DFT results

low-cristobalite SiO2(101) with 4.9 single silanol groups per square nanometre, reaction O-H* + InMe3 → O-InMe2* + CH4 (first ligand exchange), surface supercell of 1.63 nm² by r²SCAN+rVV10 -> transition-state interatomic distance of the H–C bond made in the reaction 1.54 angstrom, transition-state interatomic distance of the In–O bond made in the reaction 2.36 angstrom, TS bond length of the O–H bond that is cleaved 1.12 angstrom, TS bond length of the In–C bond that is cleaved 2.40 angstrom, lower bound on the TS imaginary frequency 743 cm^-1